DFT results

thermal ALD of IrAl on Al/Ir-terminated IrAl(110) from Ir(CH2CHCH2)(CO)3, then Al(CH3)3, doses: 10 Pa for 2 s then 100 Pa for 10 s, with 5 s purges | a mean-field microkinetic model on RPBE//rev-vdW-DF2 (worse than guessing on published processes) (remark: this model missed its lab check; growth from the precursor alone may be false; the model has no sink for the precursor's carbon, so any that stays limits growth; self-limited growth, off the film's composition, with solid C favoured; not yet steady) | net per-cycle Al growth at 300 °C 0.00 atoms/nm² | net per-cycle Ir growth at 300 °C 0.25 atoms/nm²
O-site F dopant in amorphous InGaZnO (In/Ga/Zn = 2/3/1), on a threefold O site with In neighbors at 2.05, 2.08 and 2.11 Å in the pristine host, Fermi energy at the conduction band edge, with respect to ½F₂ and ½O₂ | HSE06 (relaxed in HSE06) (remark: a learned potential made the glass; not checked against measurements; one site in one model; the ion has left its site, so it's more like an interstitial near a neutral vacancy; the glass itself moved as HSE06 relaxed it) | E_f (q = -1) 0.38 eV